First-principles data

Calculations on a (100)-oriented tetragonal Na<sub>2</sub>SrCoO<sub>4</sub> surface in I-4, tetragonal (d<sub>slab</sub> = 5.7 Å) with PBEsol yield a largest spin moment on one atom of 1.827 μB.